crystal, symmetry, theory, remark, average electron speed at the Fermi level [10⁵ m/s]
ordered InAs0.5Sb0.5, Pmm2, WC, doubtful, 10.07